DFT results

ωB97X-D3(BJ) gives the gas-phase ligand exchange Ni(CH2CHCH2)Cp + Al(N(CH3)2)3 → Ni(N(CH3)2)Cp + Al(CH2CHCH2)(N(CH3)2)2 an internuclear separation of the reacting Ni–C bond in the first reactant of 1.94 Å, a Mayer bond order of the reacting Ni-C bond in the first reactant of 1.96, a Hirshfeld partial charge on the Ni atom of the first reactant of 0.10 e, a length of the reacting Al–N bond in the second reactant of 1.78 Å, an Al-N Mayer BO (reacting bond, reactant 2) of 1.11 and a q(Al) (Hirshfeld, second reactant) of 0.58 e.